DFT results

1. hexagonal Hf$_{6}$S$_{5}$Se (P$\bar{6}$2m): LAK density of states N(E) averaged over approximately E$_{F}$ ± 0.4 eV 0.291 states/eV per atom
2. HfZr3Zn2N2 (Cm): PBEsol K$_{0}$ 136 GPa
3. V2NbC2 (C2/c): r²SCAN heat of formation -0.61 eV/atom
4. cubic lanthanum nitride (LaN) (I$\bar{4}$3m): LDA (remark: doubtful: it includes the strain energy of another functional's geometry) heat of formation -1.26 eV/atom [observed: LaN (Fm-3m): formation enthalpy = -301.7 kJ/mol (298 K)]
5. tetragonal MoNi$_{3}$ intermetallic (I4/mmm), same cell size and shape as MoPt$_{3}$: PBEsol (remark: without LO-TO splitting) highest phonon wavenumber at q = 0 (without LO–TO splitting) 134 cm^-1
6. Pt2CuZn (Pmmm): MACE-MPA-0 (machine-learned potential) lowest zone-centre optic mode frequency (negative when imaginary) 79.41 cm^-1
7. Zr3Cu2AuGa3Sn3 (P-1): PBEsol density of states N(E) averaged over approximately E$_{F}$ ± 0.4 eV 0.384 states/eV per atom, G$_{VRH}$ 51.20 GPa, isotropic Young's modulus in the Voigt–Reuss–Hill (VRH) scheme 133.9 GPa, maximum phonon frequency at Γ (simulation cell) 236.3 cm^-1, mixing energy relative to ZrAuGaSn and ZrCuGaSn in the Pmmm structure 5.362 meV atom⁻¹, ν (Hill average) 0.308
8. tetragonal In$_{5}$P$_{4}$Sb (I$\bar{4}$m2): r²SCAN harmonic average of the effective mass of holes over crystal directions 0.119 m_e
9. rhombohedral cesium barium bromide (CsBaBr$_{3}$) (R$\bar{3}$c): optB88-vdW (remark: doubtful) harmonic average of the effective mass of holes over crystal directions 1.443 m_e
10. SrCa2P2 (P-3m1): PBEsol+D3(BJ) computed E$_{g}$ 1.59 eV
11. PbGe2Si5 (P3m1): PET-OMat-S (machine-learned potential) G$_{VRH}$ 27.54 GPa, isotropic Young's modulus in the Voigt–Reuss–Hill (VRH) scheme 72.13 GPa, elastic stiffness constant C$_{11}$ 108.7 GPa, elastic stiffness constant C$_{12}$ 39.22 GPa, elastic stiffness constant C$_{13}$ 46.04 GPa, elastic stiffness constant C$_{33}$ 89.73 GPa
12. trigonal SSe$_{5}$Zn$_{6}$ (P31m): HSE06 computed E$_{g}$ 2.58 eV
13. orthorhombic SrIrZn intermetallic (Imma): PBEsol mean atomic volume 18.9 Å^3/atom
14. rhombohedral Ga$_{2}$PSb (R3m), [0001] axis strained by +2.4%, remaining dimensions unchanged: BEEF-vdW density of states N(E) averaged over approximately E$_{F}$ ± 0.2 eV 0.065 states/eV per atom, elastic strain energy 4.979 meV atom⁻¹, uniaxial normal stress (compression negative) 2.667 GPa
15. orthorhombic V$_{2}$Rh$_{3}$ intermetallic (Immm): HSE06 density of states N(E) averaged over approximately E$_{F}$ ± 0.2 eV 0.680 states/eV per atom, G$_{VRH}$ 99.36 GPa, isotropic Young's modulus in the Voigt–Reuss–Hill (VRH) scheme 264.8 GPa, ν (Hill average) 0.333, polycrystalline P-wave velocity 6.223 km s⁻¹, v$_{t}$ (polycrystal) 3.117 km s⁻¹
16. CuAgGaBO4 (I-4): RPA@r2SCAN heat of formation -1.53 eV/atom